Calculated properties

## natively oxidised tungsten (modelled by amorphous WO3 with 4.1 OH per square nanometre) against amorphous SiO2 with 4.1 OH per square nanometre, initial uptake of dicarbonyl(methylcyclopentadienyl)(nitrosyl)molybdenum with no inhibitor, precursor pressure at the surface 10 Pa
transition-state theory on r2SCAN+rVV10 (no better than guessing on published processes) results
remark: this method missed its lab check on sticking probabilities; first steps on ideal surfaces, not a film's selectivity; one patch of a glass that a learned potential made; the slab has a lower form; this approach missed its lab check on selectivity; uptake on oxidised W may be too low
log10 of the uptake rate on oxidised W over that on SiO2 (150 °C): 7.7
log10 of the uptake rate on oxidised W over that on SiO2 (250 °C): 6.2
log10 of the uptake rate on oxidised W over that on SiO2 (350 °C): 5.2